Computed values

At the r²SCAN level, the (110) surface of MgCoGa2 (space group Pnma) (no spin) shows a work function of 4.2 eV. According to r²SCAN, Ba3 C1 O5 (space group Pnma) has a density of 5.83 g/cm³, an energy above competing phases of 54 meV/atom and a cohesive energy of 5.64 eV/atom. According to r²SCAN, Ba1 Hf1 O9 Si3 (space group P-6c2) has an electronic permittivity by r2SCAN of 2.82. According to PBE, Cr1 V1 (space group P4/nmm) has a net moment of 0.0 μB/atom. According to HSE06+D3, chalcopyrite CuGaS2 (space group I-42d) has a calculated band gap of 2.3 eV. When it is measured, the band gap is 2.49 eV. At the r²SCAN level, Li3 O4 Sb1 (space group P2/c) shows an energy of formation of -2.0 eV/atom. According to HSE06+D3, Mg1 O3 Se1 (space group R-3) has a calculated band gap of 5.6 eV. At the PBEsol level, SiC: 4H-SiC with 3 Si added and 2 C removed, structure d331fe shows an energy from the start of 0.40 eV.